First-principles data

At the transition-state theory on r2SCAN+rVV10 level, one adsorbed Al atom at a B-type step (triangular microfacet) of Al(111) with an alternating Al–Ni step edge (remark: this method missed its lab check on barriers; the adatom is metastable, as it's lower once it enters or rearranges the surface; a lower route may have been missed; probably depends on the cell's size; the clean slab's structure differs between functionals; the added element's arrangement is assumed) shows a k_hop,down per path (T = 25 °C) of 2.4e+09 s⁻¹, a k_hop,down per path (T = 100 °C) of 1e+10 s⁻¹, a k_hop,down per path (T = 250 °C) of 5.5e+10 s⁻¹ and a k_hop,down per path (T = 400 °C) of 1.4e+11 s⁻¹. At the transition-state theory on r2SCAN+rVV10 with PBEsol's prefactor level, a single Ti adatom at a close-packed step of Ta(110) (remark: this method missed its lab check on barriers; functionals disagree on its spin; the slab's magnetism may be an artefact) shows a k_hop,down per path (T = 25 °C) of 7.9e-11 s⁻¹, a k_hop,down per path (T = 100 °C) of 2.8e-06 s⁻¹, a k_hop,down per path (T = 250 °C) of 0.43 s⁻¹ and a k_hop,down per path (T = 400 °C) of 320 s⁻¹. According to transition-state theory on r2SCAN+rVV10 with PBEsol's prefactor, a single Ni adatom at a B step (with a triangular microfacet) of Rh(111) (remark: this method missed its lab check on barriers; the slab's magnetism may be an artefact) has a k_hop,down per path (T = 25 °C) of 30 s⁻¹, a k_hop,down per path (T = 100 °C) of 4600 s⁻¹, a k_hop,down per path (T = 250 °C) of 1.4e+06 s⁻¹ and a k_hop,down per path (T = 400 °C) of 3.4e+07 s⁻¹. At the transition-state theory on PBEsol level, the isolated Co adatom on Pd(111) at an A step (square microfacet) (remark: the same calculation in r2SCAN+rVV10 missed its lab check on barriers; the adatom is metastable, as it's lower once it enters or rearranges the surface) shows a k_hop,down per path (T = 25 °C) of 53 s⁻¹, a k_hop,down per path (T = 100 °C) of 7700 s⁻¹, a k_hop,down per path (T = 250 °C) of 2.3e+06 s⁻¹ and a k_hop,down per path (T = 400 °C) of 5.3e+07 s⁻¹. According to transition-state theory on RPBE with r2SCAN+rVV10's prefactor, an isolated magnesium adatom at a B step on Mg(0001) (remark: the same calculation in r2SCAN+rVV10 missed its lab check on barriers; only a scale, as the barrier is under 3 kT) has a k_hop,down per path (T = 25 °C) of 2.1e+11 s⁻¹, a k_hop,down per path (T = 100 °C) of 3.3e+11 s⁻¹, a k_hop,down per path (T = 250 °C) of 5.6e+11 s⁻¹ and a k_hop,down per path (T = 400 °C) of 7.5e+11 s⁻¹. At the transition-state theory on PBEsol with r2SCAN+rVV10's prefactor level, a stepped Au(100) surface with a single Sb adatom at a close-packed step (remark: the same calculation in r2SCAN+rVV10 missed its lab check on barriers) shows a k_hop,down per path (T = 25 °C) of 9.8e-09 s⁻¹, a k_hop,down per path (T = 100 °C) of 0.00012 s⁻¹, a k_hop,down per path (T = 250 °C) of 5.6 s⁻¹ and a k_hop,down per path (T = 400 °C) of 2200 s⁻¹.